{"formula": "freestanding (100)-oriented nonpolar Pbcn HfO2 thin film with a thickness of 6 cation layers", "case": "indexed on a 4.9 × 5.7 × 5.2 Å cell, at -3% biaxial strain, bare", "xc": "r²SCAN+rVV10", "remark": "not checked against measurements; the film left that phase as it relaxed, and what it became depends on the search", "average Bader charge on the cations of cation plane 1, counting inwards from the surface (mean of the two sides) [e]": 2.58, "average Bader charge on the cations of cation plane 2, counting inwards from the surface (mean of the two sides) [e]": 2.64, "average Bader charge on the cations of cation plane 3, counting inwards from the surface (mean of the two sides) [e]": 2.65}